Computed values

a-InGaZnO4 (cooled at 270 K/ps) with interstitial H was studied in r²SCAN (remark: a learned potential made the glass; not checked against measurements; some of its traps are shallow in r2SCAN, and may ionise in a larger cell), where its σ[E(OH + 2 adjacent trapped e⁻) − E(hydride)] across sites for q = -1 equals 0.40 eV.